Simulation summary

EAM (force field) gives AgCu [R-3m] an elastic stiffness c44 of 31.66 GPa, an isotropic Poisson ratio (VRH) of 0.364, a vL (polycrystal) of 4.101 km s⁻¹, a transverse sound velocity vt of the polycrystalline aggregate of 1.898 km s⁻¹ and a Debye temperature ΘD from the average sound velocity of 258.4 K.